formula & system & method & remark & isotope shift of the harmonic wavenumber (¹⁰B in place of ¹¹B at the defect's B) [cm-1] \\
\hline
Si-I & boron-vacancy complex (B$_{\mathrm{Si}}$–v$_{\mathrm{Si}}$), charge -1, C3v symmetry, local vibrational mode: the only one, 2-fold degenerate & r²SCAN & the ground state's spin is unsure & 26.5 \\